First-principles data

When HfW2VO8 (P2/m) (on the lattice of HfW2NbO8) is calculated with DFT-PBEsol, the electronic DOS in a window of about ±0.4 eV centered on the Fermi energy is 0.509 states/eV per atom.
When Ta$_{3}$AlC$_{2}$ (No. 194) is calculated with vdW-DF-cx, the electronic DOS in a window of about ±0.4 eV centered on the Fermi energy is 0.193 states/eV per atom.
When Co3Ni3Sn4S4 (Cm) is calculated with DFT (LDA), the electronic DOS in a window of about ±0.4 eV centered on the Fermi energy is 0.642 states/eV per atom.
When TaWN$_{2}$ (No. 25) (+0.75% (001) biaxial strain) is calculated with DFT-PBE, the electronic DOS in a window of about ±0.4 eV centered on the Fermi energy is 0.404 states/eV per atom, the strain energy is 2.943 meV per atom and the average in-plane stress (tensile positive) is 5.825 GPa.
We ran DFT-PBE on Sr$_{3}$NiIrO$_{6}$ (No. 167) (remark: doubtful) and found that its electronic DOS in a window of about ±0.4 eV centered on the Fermi energy is 0.428 states/eV per atom and its electron spin polarization in an energy window around E$_{F}$ is 6.45 %.
We ran DFT-PBEsol on MoFeNi$_{2}$P$_{2}$ (No. 38) (+2% (001) biaxial strain) and found that its electronic DOS in a window of about ±0.4 eV centered on the Fermi energy is 0.659 states/eV per atom, its electron spin polarization in an energy window around E$_{F}$ is -30.62 %, its largest atomic spin magnetic moment is 1.976 μ_B, its strain energy is 8.804 meV per atom and its average in-plane stress (tensile positive) is 6.232 GPa.
We ran PBE+D3(BJ) on VMo3S6Se2 (Pm) (remark: doubtful) and found that its electronic DOS in a window of about ±0.4 eV centered on the Fermi energy is 0.258 states/eV per atom.
When TaWMo2Se8 (Pmm2) (+1% biaxial strain in the (010) plane) is calculated with PBE+D3(BJ) (remark: doubtful), the electronic DOS in a window of about ±0.4 eV centered on the Fermi energy is 0.266 states/eV per atom.